DFT results

AuLa2As2O (C2/m) / DFT (r2SCAN) / field gradient Vzz (Au): 49.6 ×10²¹ V/m² / field gradient's asymmetry (Au): 0.29 / quadrupole coupling size (Au): 657 MHz / highest NQR line (Au): 333 MHz
OsLa2KO6 (P21/c) / DFT (r2SCAN) / field gradient Vzz (Os): -7.47 ×10²¹ V/m² / field gradient's asymmetry (Os): 0.34 / quadrupole coupling size (Os): 155 MHz / highest NQR line (Os): 79.2 MHz